Computed values

PBEsol run on ordered Ge1.5Si1.5N4 in R3 finished: cell parameter a = 9.372 angstrom, cell length c = 5.759 angstrom
r²SCAN run on SnSi2 in I-4m2, Al-for-Sn substitution, substituted fraction x = 1/10 finished: cell parameter a = 4.084 angstrom, cell length c = 17.50 angstrom, average nearest-neighbor distance at the 4-coordinate dopant site = 2.449 angstrom, volumetric strain based on volume per atom = -1.163 %
PBEsol run on ordered YSc0.5In0.5N2 in P4mm finished: cell parameter a = 3.351 angstrom, cell length c = 9.384 angstrom, calculated density = 6.204 g/cm3, mean nearest-neighbour (NN) spacing = 2.273 angstrom, shortest interatomic distance d_min = 2.226 angstrom
PBE run on CdNiTi2O6 in R3, Ag-for-Cd substitution, substituted fraction x = 1/4 finished: cell parameter a = 5.194 angstrom, cell length c = 14.31 angstrom, average nearest-neighbor distance at the 6-coordinate dopant site = 2.337 angstrom, volumetric strain based on volume per atom = -0.277 %
PBEsol run on Li4Ag2ZnGe in R3m, Ga-for-Ge substitution, substituted fraction x = 1/4 finished: cell parameter a = 4.370 angstrom, cell length c = 21.47 angstrom, average nearest-neighbor distance at the 8-coordinate dopant site = 2.680 angstrom, volumetric strain based on volume per atom = 0.075 %
PBE run on Ba2ZrSnO6 in P4/mmm finished: cell parameter a = 4.211 angstrom, cell length c = 8.351 angstrom
PBE run on ordered Ge0.8Si0.2 in C2/m finished: cell parameter a = 6.988 angstrom, b = 4.035 angstrom, cell length c = 16.61 angstrom
r²SCAN run on WV6N7 in R-3 finished: cell parameter a = 7.757 angstrom, cell length c = 7.147 angstrom